| formula | system | functional | remark | result |
|---|---|---|---|---|
| Pd(001)/P4mm-PbZr₀.₅Ti₀.₅O₃(001)/Pd(001) junction in short circuit | 16 cation planes thick, ending in (Zr,Ti)O2 below and PbO above, ordered alloy, fcc Pd strained to fit the film, single domain | TASK on r2SCAN+rVV10 geometries | not checked against measurements; sensitive to the k-mesh; sensitive to spin; an interface reacted | ΦBn(P↑) − ΦBn(P↓), averaged over both interfaces 0.89 eV |
| zero-bias junction of FE Hf₀.₅Zr₀.₅O₂(001) (Pca2_1) with Ti-terminated TiN(111) on both sides | 8 cation planes thick, ordered alloy, rock-salt TiN strained to fit the film, abrupt single-domain model, polarization counted from cubic fluorite, with Ru in place of the metal of the electrode's first plane at its top interface | r2SCAN+rVV10 | not checked against measurements | ΦBn(P↑) − ΦBn(P↓), averaged over both interfaces 1.06 eV; net energy change on reversing the polarization from down to up -1.22 J m⁻²; VTE at which both polarities are equally favorable in energy (first-order estimate) 1.06 V |
| wurtzite Al₀.₆₇Sc₀.₃₃N(0001) film sandwiched between Ti-terminated TiN(111) electrodes under short-circuit conditions | 8 cation planes thick, ordered alloy with zigzag chains of the rarer cation, rock-salt TiN strained to fit the film, abrupt single-domain model, with Hf in place of all the outermost cations at its top interface | PBEsol on r2SCAN+rVV10 geometries | not checked against measurements; the electrode is strained by up to 5.6% | ΦBn(P↑) − ΦBn(P↓), averaged over both interfaces -0.53 eV; net energy change on reversing the polarization from down to up -0.75 J m⁻² |
| Pca2_1 Hf₀.₅Zr₀.₅O₂(001) ferroelectric capacitor with Si-terminated CoSi₂(001) electrodes under short-circuit boundary conditions | 8 cation planes thick, ordered alloy, fluorite-type CoSi2 strained to fit the film, abrupt single-domain model, polarization counted from cubic fluorite, with 1/2 F added for each outermost cation at its top interface | RPBE on r2SCAN+rVV10 geometries | not checked against measurements; the electrode is strained by up to 5.1%; an electrode reconstructed | ΦBn(P↑) − ΦBn(P↓), averaged over both interfaces -0.03 eV; net energy change on reversing the polarization from down to up 0.46 J m⁻² |
| shorted capacitor of polar (Pca21) Hf0.5Zr0.5O2 (001) on Ti-ended TiN(111) and under RuAl(110) | 8 cation planes thick, ordered alloy, rock-salt TiN and CsCl-type RuAl strained to fit the film, abrupt single-domain model, polarization counted from cubic fluorite | PBEsol on r2SCAN+rVV10 geometries | not checked against measurements | ΦBn(P↑) − ΦBn(P↓), averaged over both interfaces 0.43 eV; net energy change on reversing the polarization from down to up -0.71 J m⁻² |
| slab of Pca2_1 Hf₀.₅Zr₀.₅O₂(111) in contact on both sides with the (111) surface of short-circuited iridium electrodes | 6 cation planes thick, ordered alloy, fcc Ir strained to fit the film, abrupt single-domain model, polarization counted from cubic fluorite, with 1/2 O removed and 1/2 N added for each outermost cation at its top interface | LDA on r2SCAN+rVV10 geometries | not checked against measurements | ΦBn(P↑) − ΦBn(P↓), averaged over both interfaces -0.19 eV; net energy change on reversing the polarization from down to up 0.03 J m⁻² |
| ferroelectric Pca2_1 Hf₀.₅Zr₀.₅O₂(001) film sandwiched between Mo(110) electrodes under short-circuit conditions | 8 cation planes thick, ordered alloy, bcc Mo strained to fit the film, abrupt single-domain model, polarization counted from cubic fluorite, with 1 O added for each outermost cation at its top interface | TASK on r2SCAN+rVV10 geometries | not checked against measurements | ΦBn(P↑) − ΦBn(P↓), averaged over both interfaces -0.17 eV |
| ferroelectric Pca2_1 ZrO₂(111) film sandwiched between Ru(0001) electrodes under short-circuit conditions | 6 cation planes thick, hcp Ru strained to fit the film, abrupt single-domain model, polarization counted from cubic fluorite, with 1 O added for each outermost cation at its top interface | TASK on r2SCAN+rVV10 geometries | not checked against measurements | ΦBn(P↑) − ΦBn(P↓), averaged over both interfaces -0.34 eV |
| slab of Pca2_1 Hf₀.₅Zr₀.₅O₂(111) in contact on both sides with the (111) surface of short-circuited rhodium electrodes | 6 cation planes thick, ordered alloy, fcc Rh strained to fit the film, abrupt single-domain model, polarization counted from cubic fluorite, with 1/2 H added for each outermost cation at its top interface | LDA on r2SCAN+rVV10 geometries | not checked against measurements | ΦBn(P↑) − ΦBn(P↓), averaged over both interfaces -0.05 eV; net energy change on reversing the polarization from down to up -0.24 J m⁻² |
| shorted metal/AlN/metal structure ((0001)-oriented wurtzite film, Ru(0001) electrodes) | 8 cation planes thick, hcp Ru strained to fit the film, abrupt single-domain model, with 1/3 N removed for each outermost cation at its top interface | LDA on r2SCAN+rVV10 geometries | not checked against measurements; a band edge may be pinned at the Fermi level | ΦBn(P↑) − ΦBn(P↓), averaged over both interfaces -1.01 eV |
| wurtzite Al₀.₆₇Sc₀.₃₃N(0001) thin-film capacitor with its top and bottom W(110) electrodes shorted together | 8 cation planes thick, ordered alloy with zigzag chains of the rarer cation, bcc W strained to fit the film, abrupt single-domain model, with 1/3 N removed for each outermost cation at its top interface | RPBE on r2SCAN+rVV10 geometries | not checked against measurements | ΦBn(P↑) − ΦBn(P↓), averaged over both interfaces -0.16 eV; net energy change on reversing the polarization from down to up 0.50 J m⁻² |